silicon-I, lithium-gold pair (Li_i–Au_Si), M_tot = 3 μ_B at q = +1, M_tot = 2 μ_B at q = 0 / HSE (remark: the spin is unsure; such barriers missed their lab check, and real ones can be far lower) / Marcus barrier for conduction-band electron capture by the +1 charge state: 1.64 eV / classical barrier to hole trapping by the defect in charge state 0, from configuration-coordinate curves: 0.07 eV / Marcus barrier for hole capture in charge state 0: 0.06 eV